{"compound": "MnFe3", "space_group": "Pmm2", "system": "+1.6% biaxial strain in the (010) plane", "method": "PBEsol", "DOS within ~0.2 eV of E_F [states/eV per atom]": 1.116, "average Fermi velocity [10⁵ m/s]": 3.003, "E_strain [meV/atom]": 10.86, "average in-plane stress (σ_xx + σ_yy)/2 (tensile > 0) [GPa]": 10.34}